Computed values

LaTaAs2 (R-3m) by r2SCAN → formation energy -1.01 eV per atom
ordered IrIn0.5Al0.5 (P4/mmm) by HSE06 → formation energy -0.68 eV per atom
Cs4Pt2S2TeSe (Cm) by LDA (remark: doubtful: it includes the strain energy of another functional's geometry) → formation energy -0.96 eV per atom
VCuPd2 (I-4m2) by vdW-DF-cx (remark: doubtful: it includes the strain energy of another functional's geometry) → formation energy -0.16 eV per atom
YAuCu (I4mm) by PET-OMAD-S (machine-learned potential) → formation energy -0.53 eV per atom
V4AgCuC2 (P-6m2) by WC → formation energy -0.26 eV per atom
Ta3W2Ru (P4/mmm) by SOGGA11 → formation energy -0.24 eV per atom
YFClI (R3m) by rVV10 → formation energy -2.86 eV per atom
ScCuIn (P63/mmc) by mBEEF → formation energy -0.43 eV per atom
In2Al2PAs3 (P-4m2) by r2SCAN → formation energy -0.49 eV per atom
antiperovskite SnY3C by MACE-MPA-0 (machine-learned potential) → formation energy -0.69 eV per atom
LaTi3 (Cmmm) by PBEsol → formation energy 0.31 eV per atom